Crystal  Symmetry  Case  Functional  Remark  Result
hydroxylated monoclinic HfO2(-111), with 2.3 terminal OH and 2.3 bridging OH per nm²  -  C atom (bonded to 2 N, and to Hf of the surface) of intact adsorbed 1,3-dimethylimidazol-2-ylidene, coverage 0.76 per nm²  r2SCAN ΔSCF on r2SCAN+rVV10 geometries  its lab check passed, but had no case like this  C 1s core-level binding energy (CLBE, from the surface's pre-adsorption vacuum level, aligned to one measured peak) 290.96 eV
wurtzite GaN co-doped with Zn (4.17% of cation sites) and Nb (2.08% of cation sites)  -  stress-free, one quasi-random Ga45Zn2NbN48 cell, single domain  HSE06  not checked against measurements  elastic tensor component C<sub>11</sub> 354 GPa; elastic tensor component C<sub>12</sub> 133 GPa; elastic tensor component C<sub>13</sub> 99 GPa; elastic tensor component C<sub>33</sub> 381 GPa; elastic tensor component C<sub>44</sub> 96 GPa
wurtzite AlN containing 25 at.% scandium relative to total cations  -  (0001) film at -2% biaxial strain, one quasi-random Al36Sc12N48 cell  PBEsol  not checked against measurements  a-axis lattice constant 3.162 Å; c lattice parameter 5.095 Å
gaseous MnI(CO)2  -  name: dicarbonyliodomanganese  ωB97X-D3(BJ)  -  Hirshfeld charge of the manganese atom 0.21 e; Hirshfeld charge of the iodine atom -0.29 e; Hirshfeld partial charge on each coordinated CO 0.04 e; Mn Hirshfeld spin population 3.98; I Hirshfeld spin population 0.12; Hirshfeld spin population per carbonyl ligand -0.05
surface reaction MoOI_ads → MoO_ads + I_ads on tetragonal MoSi<sub>2</sub>(110) terminated by both Mo and Si atoms  -  -  harmonic transition-state theory on RPBE//rev-vdW-DF2  the saddle has no imaginary mode on a rigid slab  200 °C forward rate constant, log10(k/s⁻¹) -3.3; 300 °C forward rate constant, log10(k/s⁻¹) -0.5; 400 °C forward rate constant, log10(k/s⁻¹) 1.4; log10 of the reverse reaction rate per site in s⁻¹ at unit coverages and 300 °C 9.3
amorphous InGaZnO4  -  Ga atom (bonded to 4 O; to 5 O without the defect; 2.45 Å from the defect) at an O vacancy holding one H (charge +1; as H on metal; the missing O was bonded to 2 Ga and 1 Zn; nearest metals Zn at 2.2 Å, Ga at 2.2 Å, Ga at 2.4 Å, Zn at 2.8 Å and Ga at 3.2 Å)  r2SCAN  not checked against measurements; a learned potential made the glass; without the cell's charged background, about 0.2 eV higher per unit of positive charge; with the core hole its sign may differ  Ga 1s BE shift (initial state only) vs. mean Ga BE of the defect-free film 0.46 eV; initial-state Ga 1s core-level binding energy shift relative to the same atom in the defect-free structure 0.30 eV
amorphous mixed oxide of indium, gallium and zinc in the atomic proportions 3:1:1  -  Zn atom (bonded to 4 O; 3.67 Å from the defect) at an O vacancy holding one H (charge -1; as H on metal; the missing O was bonded to 2 In and 1 Zn; nearest metals In at 1.6 Å, In at 2.1 Å, In at 2.2 Å, Zn at 2.6 Å and Zn at 3.1 Å)  r2SCAN  such values missed their lab check; a learned potential made the glass; it may ionize in a larger cell; metals trap two of the electrons, and in HSE06 such forms are almost never as stable as charge +1  zinc-67 quadrupolar coupling C_Q 19.4 MHz; η (EFG) 0.72
amorphous Ga-Zn oxide (Ga:Zn = 5:1)  -  O atom (bonded to 3 Ga; 3.82 Å from the defect) at interstitial H (charge -1; as H on metal; nearest metals Ga at 1.5 Å, Ga at 1.8 Å, Ga at 3.0 Å, Ga at 3.1 Å and Ga at 3.2 Å)  HSE06 on r2SCAN geometries  such values missed their lab check; a learned potential made the glass; usually not the lowest form at this charge  ¹⁷O quadrupolar coupling constant C_Q 4.58 MHz
NiPdP (nickel palladium phosphide)  P-62m  r2SCAN structure  PBEsol  -  Fermi velocity averaged over the Fermi surface 3.72 ×10⁵ m/s
α-GaN  -  O<sub>N</sub>–H<sub>i</sub> pair, charge 0, Cs symmetry, local vibrational mode: the 4th highest of 4, in a phonon gap  r2SCAN  its lab check passed, but had no case like this  harm. freq. 434 1/cm; wavenumber ν̃ in the harmonic approximation for ²H on the defect's H site 427 1/cm; harmonic vibrational frequency with ¹⁸O substituted for ¹⁶O at the defect O atom 416 1/cm
gaseous WCl2Br⁻  -  quintet, anion of: bromodichlorotungsten  ωB97X-D3(BJ)  -  highest chlorine atomic spin population (Hirshfeld) 0.17; Br Hirshfeld spin population 0.17
gaseous RuH(PF3)⁻  -  triplet, anion of: hydrido(trifluorophosphine)ruthenium  PBE0-D3(BJ)//ωB97X-D3(BJ)  the singlet is spin-contaminated, so the true gap is probably about twice this  singlet–triplet electronic energy gap (E<sub>S</sub> − E<sub>T</sub>) 0.19 eV
amorphous phase of Ru<sub>2</sub>Al<sub>3</sub>  -  melt-quenched, atoms at rest  PBEsol + Kubo-Greenwood  the same calculation in r2SCAN missed its lab check on glasses; the true value may be far higher, owing to localization; a learned potential made the glass  residual resistivity ρ<sub>0</sub> 316 μΩ cm
hydroxylated α-cristobalite SiO<sub>2</sub>(101) with 4.9 single silanols per nm²  -  reaction O-H* + SiH3(NSi2H6) → O-SiH3* + disilazane (first ligand exchange), 1.63 nm² cell  ωB97M-V//r2SCAN+rVV10  r2SCAN+rVV10 missed its lab check on barriers  activation barrier relative to the adsorbed state 0.82 eV; energy of the transition state above the separated reactants 0.29 eV; ΔE‡_rev (adsorbed products) 1.27 eV; overall barrier height, largest energy difference between any state and a later, higher one, counting desorption 0.82 eV
free pair of neutral hydrogen and germanium atoms  -  lowest electronic state found, head-on collision, by centre-of-mass energy  scalar-relativistic r2SCAN  not checked against measurements  r<sub>min</sub> at 1000 eV 0.1647 Å; r<sub>min</sub> at 3000 eV 0.0843 Å
amorphous ternary oxide containing indium and zinc in a mole ratio of 5 to 1  -  Zn atom (bonded to 4 O; to 5 O without the defect; 2.23 Å from the defect) at an O vacancy (charge +2; the missing O was bonded to 4 In and 1 Zn; nearest metals Zn at 2.2 Å, In at 2.5 Å, In at 2.6 Å, In at 2.7 Å and In at 2.8 Å)  r2SCAN  not checked against measurements; a learned potential made the glass; without the cell's charged background, about 0.2 eV higher per unit of positive charge; with the core hole its sign may differ  Zn 1s BE shift (initial state only) vs. mean Zn BE of the defect-free film 0.38 eV; initial-state Zn 1s core-level binding energy shift relative to the same atom in the defect-free structure 0.45 eV
gas-phase dissociative ionization e⁻ + nOctSH → CH3CH2CH2CH2CH2CH2CH2CH2S + H⁺ + 2 e⁻  -  parent molecule: 1-octanethiol  PBE0-D3(BJ)//ωB97X-D3(BJ)  not checked against measurements  thermochemical threshold at 0 K 17.18 eV
diamond cubic Si  -  Nb<sub>Si</sub> center, net spin 1 μB at charge 0 and 2 μB at charge -1  HSE06  -  configuration coordinate displacement ΔQ for the 0/-1 transition 0.64 amu^½ Å; peak atomic displacement for the 0/-1 charge-state pair 0.03 Å
(100) twin boundary in m-ZrO<sub>2</sub>  -  -  r2SCAN  not checked against measurements  separation energy 3.38 J m⁻²
ZnO (zinc oxide)  P6<sub>3</sub>mc  basal-plane full screw dislocation, Burgers vector 1/3⟨11-20⟩, line along ⟨11-20⟩, core structure: shuffle set, in the middle of a six-membered ring, dipole array with cores 16 Å apart  HSE06 on r2SCAN geometries  not checked against measurements  E/L (core + elastic) 0.618 eV/Å
clean Ru(0001) surface  -  reaction RuO4 → RuO3* + O* at a full inhibitor layer of 3-hexyne (bound by hexyne → C6H9* + ½ H2; 3.2 per nm²), less one molecule per cell,, 1.57 nm² cell, gas at 10 Pa  transition-state theory on r2SCAN+rVV10  not checked against measurements; from a constrained structure, not a true saddle; with estimated vibrations  E<sub>a</sub>(from adsorbed state, 250 °C) in the Arrhenius rate law 0.17 eV; log10 of the prefactor of the reaction from the adsorbed state in s⁻¹ at 250 °C 13.2; common logarithm of the forward reaction rate coefficient (per second, from the adsorbed state) at 250 °C 11.6; log10 of the reactive sticking probability at 250 °C 0.0
gaseous ZnCl⁻  -  singlet, anion of: zinc monochloride  ωB97X-D3(BJ)  -  zero-point energy E<sub>ZP</sub> 0.012 eV; harmonic wave number ν̃_harm 198 1/cm
diffusion of the Ni self-interstitial along the metastable form of the coincidence interface of Si-terminated NiSi2(111) with N-terminated TiN(111)  -  matched at 7:12 surface cells, rotated by 10.9°, TiN strained by -2.8% and -2.8%  RPBE  the same calculation in r2SCAN missed its lab check; an idealized interface; the defect's lowest form includes an antisite, and might come apart; the clean interface may be only metastable  migration energy along [-101] 1.46 eV; migration energy along [1-21] 1.46 eV
Ir(001)/w-AlN(0001)/Ir(001) capacitor in short circuit  -  8 cation planes thick, fcc Ir strained to fit the film, abrupt single-domain model, at the interface that the polarization points toward  r2SCAN+rVV10  not checked against measurements  vertical distance between the outermost film cations and the electrode's surface plane 2.47 Å; corrugation of the electrode plane nearest the film 0.06 Å; Bader charge per unit area of the electrode half nearer the interface -6.35 e/nm²; average net Bader charge of the outermost N in the film -2.37 e; Δz<sub>max</sub> of the film's N beyond its outermost cations -0.61 Å
Al2O3  R-3c  corundum-type structure, in shear on (11-20) along [1-100], other stresses relaxed  r2SCAN  -  strain perpendicular to the slip plane at a shear strain of 1.4% 0.0 %; strain perpendicular to the slip plane at a shear strain of 3.5% 0.1 %; strain perpendicular to the slip plane at a shear strain of 7% 0.4 %; strain perpendicular to the slip plane at a shear strain of 10.5% 0.9 %; strain perpendicular to the slip plane at a shear strain of 14% 1.6 %
reaction Rh(EtCp)(chd)(g) + 69/2 H2O2(g) → Rh(s) + 13 CO2(g) + 43 H2O(g)  -  chd: 1,3-cyclohexadiene  optB88-vdW//rev-vdW-DF2  this method missed its lab check, putting depositions too far uphill  ΔE<sub>elec</sub> of reaction -106.52 eV; Gibbs free energy of reaction at 200 °C and 1 bar partial pressure of each gas -120.55 eV; Gibbs free energy of reaction at 300 °C and 1 bar partial pressure of each gas -123.33 eV; Gibbs free energy of reaction at 400 °C and 1 bar partial pressure of each gas -126.02 eV
surface reaction NCHCHN_ads → CHCHN_ads + N_ads on NiAl(110), Al/Ni termination  -  -  r2SCAN+rVV10//rev-vdW-DF2  the same calculation in rev-vdW-DF2 missed its lab check  forward activation barrier from the adsorbed reactant 1.80 eV
free pair of neutral sulfur and lutetium atoms  -  lowest electronic state found, head-on collision, by centre-of-mass energy  scalar-relativistic CCSD(T)  not checked against measurements; less sure, as one determinant describes the pair poorly  r<sub>min</sub> at 100 eV 1.044 Å
β-Ga2O3  C2/m  vacancy of Ga, charge -1, spin 1, on the Ga site with 4 O at a mean 1.84 Å, about C2h symmetry, nucleus: Ga with 6 O at 1.97 to 2.03 Å, part of the defect, 3.72 Å from the atom with the most spin  PBEsol on HSE06 geometries  -  ⁶⁹Ga quadrupole coupling constant 18.9 MHz; N↑ − N↓ in the atom's Voronoi cell -0.002 electrons
CH<sub>3</sub>C(C)OH/Cu(111)  -  -  r2SCAN+rVV10//rev-vdW-DF2  the same calculation in rev-vdW-DF2 missed its lab check  formation energy referenced to gas-phase CH<sub>4</sub>, H<sub>2</sub>O and H<sub>2</sub> 4.08 eV
CaSn3  Pm-3m  r2SCAN structure  r2SCAN with spin–orbit coupling  the lattice has imaginary phonons at 295 K in one or more functionals  areal ballistic conductance for transport normal to the (001) plane 0.347 ×10¹⁵ S/m²; areal ballistic conductance for transport normal to the (110) plane 0.355 ×10¹⁵ S/m²; areal ballistic conductance for transport normal to the (111) plane 0.354 ×10¹⁵ S/m²
gas-phase reaction HCHO → HCO + H  -  -  a collision-limit estimate on ωB97M(2)//PBE0-D3(BJ) with Lindemann falloff  not checked against measurements  log10 of the upper-bound first-order rate constant (s⁻¹) at 300 °C under 100 Pa of N<sub>2</sub> -22.2